Computed values

Within DFT-r2SCAN, Ta2AuAl (#139) is found to have an intrinsic resistivity at 300 K of 13.9 μΩ·cm.
Sc3S4 (I4/mmm) (-1.6% biaxial strain in the (100) plane) was studied in DFT-PBEsol, where its intrinsic resistivity at 300 K equals 20.1 μΩ·cm.
Within DFT-r2SCAN, NbRuAl (#63) is found to have an intrinsic resistivity at 300 K of 45.0 μΩ·cm.
MgTiZr2C (P4/mmm) was studied in DFT-PBEsol, where its intrinsic resistivity at 300 K equals 34.9 μΩ·cm.
Mg4SnSb (#123) was studied in DFT-PBEsol, where its intrinsic resistivity at 300 K equals 24.4 μΩ·cm.
Ti3C2Ge MAX phase (-0.8% biaxial strain in the (0001) plane) was studied in DFT-PBEsol, where its intrinsic resistivity at 300 K equals 15.2 μΩ·cm. In the lab, unstrained Ti3C2Ge (MAX phase, P63/mmc) shows a resistivity of 28 μΩ cm (300 K, residual resistivity ratio 5.6).
Nb6ReAl (#200) was studied in DFT-r2SCAN, where its intrinsic resistivity at 300 K equals 40.3 μΩ·cm.
Within DFT-PBEsol, CaZrSb (#129) is found to have an intrinsic resistivity at 300 K of 22.7 μΩ·cm.
Zr2WMo (P4mm) was studied in DFT-r2SCAN, where its intrinsic resistivity at 300 K equals 28.0 μΩ·cm.
AgCu2In (#40) was studied in DFT-PBEsol, where its intrinsic resistivity at 300 K equals 6.4 μΩ·cm.
Within DFT-PBEsol, Ta2NbMoC3 (#160) is found to have an intrinsic resistivity at 300 K of 57.4 μΩ·cm.
MoRh2Cu (#139) was studied in DFT-PBEsol, where its intrinsic resistivity at 300 K equals 12.2 μΩ·cm.